Calculated properties

At the HSE06 on r²SCAN geometries level, an O atom (bonded to 2 In and 1 Ga; 3.97 Å from the defect) at interstitial H (charge +1; as a hydroxyl; nearest metals Ga at 2.4 Å, In at 2.7 Å, Ga at 2.8 Å, Zn at 2.9 Å and In at 3.5 Å) in low-density a-InGaZnO4 (ρ = 5.53 g/cm³) (remark: such values missed their lab check; a learned potential made the glass) shows a ¹⁷O quadrupolar coupling constant C_Q of 4.33 MHz. According to LAK on r²SCAN geometries, an O atom (bonded to 4 In; 3.06 Å from the defect) at an O vacancy holding two H (charge +2; as one H on metal and a hydroxyl; the missing O was bonded to 3 In; nearest metals In at 2.1 Å, In at 2.5 Å, Zn at 2.8 Å, In at 2.9 Å and Zn at 3.4 Å) in amorphous phase of In-Ga-Zn-O with 4:2:3 cation stoichiometry (remark: such values missed their lab check; a learned potential made the glass) has a ¹⁷O quadrupolar coupling constant C_Q of 1.96 MHz. According to HSE06 on r²SCAN geometries, an O atom (bonded to 1 In and 2 Ga; 3.02 Å from the defect) at interstitial H (charge -1; as H on metal; nearest metals Ga at 1.5 Å, Ga at 2.2 Å, Ga at 2.8 Å, Ga at 3.1 Å and Ga at 3.7 Å) in amorphous indium-gallium oxide (1:2 In:Ga) (remark: such values missed their lab check; a learned potential made the glass; usually not the lowest form at this charge; includes a lasting rearrangement of the glass) has a ¹⁷O quadrupolar coupling constant C_Q of 4.02 MHz. At the HSE06 on r²SCAN geometries level, an O atom (bonded to 2 Ga; to 2 Ga and 1 Zn without the defect; 1.43 Å from the defect) at interstitial H (charge -1; as a hydroxyl; nearest metals Zn at 2.3 Å, Zn at 2.4 Å, Ga at 2.6 Å, Ga at 2.6 Å and Ga at 2.9 Å) in amorphous Ga-Zn oxide (Ga:Zn = 1:2) (remark: such values missed their lab check; a learned potential made the glass; metals trap two of the electrons, and in HSE06 such forms are almost never as stable as charge +1) shows a ¹⁷O quadrupolar coupling constant C_Q of -5.83 MHz. According to r2SCAN, an O atom (bonded to 3 In and 1 Zn at 2.08 to 2.21 Å) in amorphous phase of In-Ga-Zn-O with 10:1:1 cation stoichiometry (defect-free, quenched sample 2) (remark: such values missed their lab check; a learned potential made the glass) has a ¹⁷O quadrupolar coupling constant C_Q of 2.78 MHz and an electric field gradient asymmetry parameter of 0.53. According to LAK on r²SCAN geometries, an O atom (bonded to 2 In and 1 Ga; to 2 In, 1 Ga and 1 Zn without the defect; 3.02 Å from the defect) at interstitial H (charge +1; as a hydroxyl; nearest metals Zn at 2.6 Å, In at 2.8 Å, Zn at 2.8 Å, In at 2.9 Å and Ga at 3.0 Å) in amorphous phase of In-Ga-Zn-O with 5:1:3 cation stoichiometry (remark: such values missed their lab check; a learned potential made the glass; includes a lasting rearrangement of the glass) has a ¹⁷O quadrupolar coupling constant C_Q of 2.94 MHz. According to LAK on r²SCAN geometries, an O atom (bonded to 3 Ga; 2.78 Å from the defect) (the lower in coupling of 2 such) at an O vacancy holding one H (charge +1; as H on metal; the missing O was bonded to 2 Ga and 1 Zn; nearest metals Ga at 1.9 Å, Ga at 2.0 Å, Ga at 3.2 Å, Ga at 3.3 Å and Zn at 3.5 Å) in amorphous gallium-zinc oxide (5:1 Ga:Zn) (remark: such values missed their lab check; a learned potential made the glass) has a ¹⁷O quadrupolar coupling constant C_Q of 3.45 MHz. At the HSE06 on r²SCAN geometries level, an O atom (bonded to 2 In and 1 Ga; 3.53 Å from the defect) at interstitial H (charge -1; as H on metal; nearest metals In at 1.8 Å, In at 2.1 Å, In at 3.1 Å, In at 3.5 Å and In at 3.7 Å) in amorphous indium-gallium oxide (3:1 In:Ga) (remark: such values missed their lab check; a learned potential made the glass; usually not the lowest form at this charge) shows a ¹⁷O quadrupolar coupling constant C_Q of 5.32 MHz. According to LAK on r²SCAN geometries, an O atom (bonded to 2 In and 1 Ga at 1.85 to 2.14 Å) in amorphous In-Ga-Zn oxide (In:Ga:Zn = 3:1:2) (defect-free, quenched sample 1) (remark: such values missed their lab check; a learned potential made the glass) has a ¹⁷O quadrupolar coupling constant C_Q of 4.49 MHz. According to LAK on r²SCAN geometries, an O atom (bonded to 3 In; 3.05 Å from the defect) at an O vacancy holding one H (charge +1; as H on metal; the missing O was bonded to 3 In; nearest metals In at 2.0 Å, In at 2.2 Å, In at 2.5 Å, In at 3.2 Å and In at 3.7 Å) in glassy In2O3 (remark: such values missed their lab check; a learned potential made the glass) has a ¹⁷O quadrupolar coupling constant C_Q of 5.63 MHz. According to HSE06 on r²SCAN geometries, an O atom (bonded to 1 In, 1 Ga and 2 Zn; 2.88 Å from the defect) at interstitial H (charge -1; as H on metal; nearest metals Ga at 1.8 Å, Zn at 1.9 Å, In at 2.0 Å, Ga at 3.3 Å and Zn at 3.7 Å) in amorphous phase of In-Ga-Zn-O with 2:2:1 cation stoichiometry (remark: such values missed their lab check; a learned potential made the glass; usually not the lowest form at this charge) has a ¹⁷O quadrupolar coupling constant C_Q of -3.72 MHz. According to LAK on r²SCAN geometries, an O atom (bonded to 2 Ga and 1 Zn; to 2 Ga and 2 Zn without the defect; 2.89 Å from the defect) at an O vacancy holding one H (charge -1; as H on metal; the missing O was bonded to 2 Ga and 1 Zn; nearest metals Ga at 1.3 Å, Ga at 2.0 Å, Zn at 2.1 Å, Ga at 3.1 Å and Ga at 3.3 Å) in amorphous gallium-zinc oxide (2:1 Ga:Zn) (remark: such values missed their lab check; a learned potential made the glass; metals trap two of the electrons, and in HSE06 such forms are almost never as stable as charge +1; the sign means little, as η is near 1) has a ¹⁷O quadrupolar coupling constant C_Q of 4.19 MHz. At the HSE06 on r²SCAN geometries level, an O atom (bonded to 3 In; 2.84 Å from the defect) at interstitial H (charge -1; as H on metal; nearest metals In at 1.9 Å, In at 2.0 Å, Ga at 3.2 Å, Ga at 3.3 Å and In at 3.3 Å) in amorphous phase of In-Ga-Zn-O with 2:1:1 cation stoichiometry (remark: such values missed their lab check; a learned potential made the glass; usually not the lowest form at this charge) shows a ¹⁷O quadrupolar coupling constant C_Q of 5.54 MHz. At the LAK on r²SCAN geometries level, an O atom (bonded to 3 In and 1 Zn; 3.88 Å from the defect) at an O vacancy (charge 0; the missing O was bonded to 1 In, 1 Ga and 1 Zn; nearest metals Ga at 1.6 Å, Zn at 1.8 Å, In at 2.0 Å, Zn at 3.4 Å and Ga at 3.5 Å) in amorphous phase of In-Ga-Zn-O with 1:2:1 cation stoichiometry (remark: such values missed their lab check; a learned potential made the glass) shows a ¹⁷O quadrupolar coupling constant C_Q of -2.30 MHz. At the LAK on r²SCAN geometries level, an O atom (bonded to 1 In, 1 Ga and 2 Zn; 3.76 Å from the defect) at an O vacancy holding two H (charge +2; as one H on metal and a hydroxyl; the missing O was bonded to 1 In and 3 Zn; nearest metals Zn at 1.7 Å, Zn at 2.2 Å, Zn at 2.2 Å, In at 2.5 Å and Zn at 3.0 Å) in amorphous In-Ga-Zn oxide (In:Ga:Zn = 2:1:3) (remark: such values missed their lab check; a learned potential made the glass) shows a ¹⁷O quadrupolar coupling constant C_Q of 1.76 MHz. At the r2SCAN level, an O atom (bonded to 2 Ga and 1 Zn; 2.91 Å from the defect) at an O vacancy holding one H (charge -1; as H on metal; the missing O was bonded to 2 Ga and 1 Zn; nearest metals Ga at 1.9 Å, Zn at 1.9 Å, Ga at 2.4 Å, Zn at 3.2 Å and Ga at 3.3 Å) in amorphous gallium-zinc oxide (1:1 Ga:Zn) (remark: such values missed their lab check; a learned potential made the glass; metals trap two of the electrons, and in HSE06 such forms are almost never as stable as charge +1) shows a ¹⁷O quadrupolar coupling constant C_Q of 5.87 MHz and an electric field gradient asymmetry parameter of 0.73. According to r2SCAN, an O atom (bonded to 1 Ga and 2 Zn; 3.20 Å from the defect) at an O vacancy (charge +2; the missing O was bonded to 2 In and 2 Zn; nearest metals Zn at 2.4 Å, In at 2.4 Å, In at 2.4 Å, Zn at 2.9 Å and Zn at 3.4 Å) in amorphous phase of In-Ga-Zn-O with 1:1:4 cation stoichiometry (remark: such values missed their lab check; a learned potential made the glass; the sign means little, as η is near 1) has a ¹⁷O quadrupolar coupling constant C_Q of 3.11 MHz and an electric field gradient asymmetry parameter of 0.96. According to r2SCAN, an O atom (bonded to 3 Ga at 1.83 to 1.90 Å) (the higher in coupling of 2 such) in amorphous Ga2O3 (defect-free, quenched sample 4) (remark: such values missed their lab check; a learned potential made the glass) has a ¹⁷O quadrupolar coupling constant C_Q of 5.25 MHz and an electric field gradient asymmetry parameter of 0.26. At the LAK on r²SCAN geometries level, an O atom (bonded to 2 Ga and 2 Zn; 3.61 Å from the defect) at interstitial H (charge -1; as H on metal; nearest metals Ga at 1.6 Å, Ga at 2.9 Å, Ga at 3.1 Å, In at 3.2 Å and In at 3.2 Å) in amorphous phase of In-Ga-Zn-O with 1:4:1 cation stoichiometry (remark: such values missed their lab check; a learned potential made the glass; usually not the lowest form at this charge; includes a lasting rearrangement of the glass) shows a ¹⁷O quadrupolar coupling constant C_Q of -2.39 MHz. At the HSE06 on r²SCAN geometries level, an O atom (bonded to 2 In and 1 Ga; 3.16 Å from the defect) at interstitial H (charge -1; as a hydroxyl; nearest metals Zn at 2.4 Å, In at 2.5 Å, In at 2.5 Å, In at 2.6 Å and In at 2.9 Å) in amorphous phase of In-Ga-Zn-O with 2:3:1 cation stoichiometry (remark: such values missed their lab check; a learned potential made the glass; metals trap two of the electrons, and in HSE06 such forms are almost never as stable as charge +1; includes a lasting rearrangement of the glass) shows a ¹⁷O quadrupolar coupling constant C_Q of 6.25 MHz. According to r2SCAN, an O atom (bonded to 1 In and 3 Zn; 3.46 Å from the defect) at an O vacancy holding one H (charge +1; as H on metal; the missing O was bonded to 4 Zn; nearest metals Zn at 2.0 Å, Zn at 2.1 Å, Zn at 2.2 Å, Zn at 2.6 Å and Zn at 3.6 Å) in amorphous indium-zinc oxide (1:5 In:Zn) (remark: such values missed their lab check; a learned potential made the glass; includes a lasting rearrangement of the glass) has a ¹⁷O quadrupolar coupling constant C_Q of 5.62 MHz and an electric field gradient asymmetry parameter of 0.27. At the HSE06 on r²SCAN geometries level, an O atom (bonded to 1 Ga and 3 Zn; 3.37 Å from the defect) at interstitial H (charge -1; as H on metal; nearest metals Zn at 1.6 Å, Zn at 2.7 Å, Zn at 2.8 Å, Zn at 3.0 Å and Zn at 3.2 Å) in amorphous Ga-Zn oxide (Ga:Zn = 1:5) (remark: such values missed their lab check; a learned potential made the glass; usually not the lowest form at this charge; includes a lasting rearrangement of the glass) shows a ¹⁷O quadrupolar coupling constant C_Q of -2.90 MHz. At the HSE06 on r²SCAN geometries level, an O atom (bonded to 2 Ga and 1 Zn; 3.74 Å from the defect) at interstitial H (charge -1; as H on metal; nearest metals In at 1.9 Å, In at 2.0 Å, In at 2.7 Å, Zn at 2.9 Å and In at 3.2 Å) in amorphous In-Ga-Zn oxide (In:Ga:Zn = 3:1:1) (remark: such values missed their lab check; a learned potential made the glass; usually not the lowest form at this charge; includes a lasting rearrangement of the glass) shows a ¹⁷O quadrupolar coupling constant C_Q of 4.51 MHz. At the LAK on r²SCAN geometries level, an O atom (bonded to 1 In and 2 Ga; 2.27 Å from the defect) at interstitial H (charge +1; as a hydroxyl; nearest metals Ga at 2.4 Å, Zn at 2.6 Å, Zn at 2.8 Å, Ga at 2.8 Å and In at 3.0 Å) in amorphous In-Ga-Zn oxide (In:Ga:Zn = 1:1:2) (remark: such values missed their lab check; a learned potential made the glass) shows a ¹⁷O quadrupolar coupling constant C_Q of 4.78 MHz. According to HSE06 on r²SCAN geometries, an O atom (bonded to 2 In and 2 Zn at 2.04 to 2.28 Å) in amorphous phase of In-Ga-Zn-O with 5:1:6 cation stoichiometry (defect-free, quenched sample 3) (remark: such values missed their lab check; a learned potential made the glass) has a ¹⁷O quadrupolar coupling constant C_Q of -2.15 MHz. According to LAK on r²SCAN geometries, an O atom (bonded to 2 In and 2 Zn; 2.97 Å from the defect) at interstitial H (charge -1; as H on metal; nearest metals Zn at 1.6 Å, In at 2.3 Å, In at 2.5 Å, Zn at 2.8 Å and In at 3.1 Å) in amorphous In-Zn oxide (In:Zn = 1:2) (remark: such values missed their lab check; a learned potential made the glass; the structure isn't a minimum in HSE06; usually not the lowest form at this charge; includes a lasting rearrangement of the glass) has a ¹⁷O quadrupolar coupling constant C_Q of 2.80 MHz.